Simulation summary

Within rev-vdW-DF2, Al-terminated NiAl(100) with one Al atom in the surface plane replaced by As (remark: this method missed its lab check on pure metals; the clean slab may be magnetic; metastable, as the impurity lies lower away from the site) is found to have a substitution energy (As taken from gaseous AsH3 minus 3/2 H2, Al returned to solid Al) of -0.88 eV.
the reaction Ni(iPr-dad)2* → Ni(iPr-dad)* + iPr-dad* on Ni/Si-terminated NiSi(111) precovered with 3.9 CH3 per nm² (1.54 nm² cell, iPr-dad: 1,4-diisopropyl-1,4-diazabutadiene) was studied in RPBE//rev-vdW-DF2 (remark: DFT didn't follow the whole path; the reactant is unbound in this method, so this means little), where its activation barrier from the adsorbed reactant equals 2.95 eV.
Within DD-PBE0 on HSE06 geometries, interstitial Ir in β-silicon nitride (charge +2, spin 1/2, about Ci symmetry, nucleus: Ir with 6 N at 2.26 to 2.54 Å, part of the defect and with the most spin) (remark: transition-metal guests' couplings missed their lab check; much of the isotropic part may be the PAW potential's error; the PAW potential made test molecules' isotropic parts too large; the orbital term is left out, and may be large; the isotropic part lacks core polarization) is found to have an isotropic ¹⁹³Ir hyperfine coupling a of 4.23 MHz.
Within r²SCAN, indium(III) arsenide in F-43m (under a constant hydrostatic pressure of 8 GPa, in tension along [100], other stresses relaxed, stress and strain counted from the hydrostatic state) is found to have a stiffness of the softest long-wavelength acoustic wave (at 17.5% tensile strain) of -0.4 GPa.